Simulation summary

Dicarbonyl(cyclopentadienyl)(ethyl)ruthenium adsorbed on amorphous Si3N4 with 4.3 NH2 and 4.3 NH per nm² (1.16 nm² cell) was studied in r²SCAN+rVV10 (remark: not checked against measurements; one patch of a glass that a learned potential made; the slab has a lower form), where its ΔE$_{ads}$ for the molecularly adsorbed state (negative = stable) equals -0.81 eV.